Calculated properties

[B3LYP-D4/C-PCM with 12 explicit outer waters] aqueous-phase [Hg(C3H2O4)(OH)(H2O)2]−, seesaw, singlet, ligand bound by 1 carboxyl O; ligand, in any protonation state: malonate (remark: a structure keeps a stray imaginary mode): mean bond length from Hg to the ligand's carboxyl O = 2.073 Å, mean bond length from Hg to hydroxide = 2.033 Å, mean bond length from Hg to water = 2.718 Å, number of hydrogen bonds donated to the outer waters = 3, number of hydrogen bonds accepted from the outer waters = 7